Simulation summary

Formula & Symmetry & Case & Functional & Result \\
\hline
TiRu$_{2}$Ge & - & (110)-oriented slab, roughly 8 angstroms thick & WC & DOS within ~0.2 eV of E$_{F}$ 0.538 states/eV per atom \\
orthorhombic ErCoSi$_{2}$ & Cmcm, no. 63 & - & HISS & DOS within ~0.2 eV of E$_{F}$ 0.319 states/eV per atom; spin polarization near E$_{F}$ -3.64 %; maximum site-projected spin moment 3.025 μ_B \\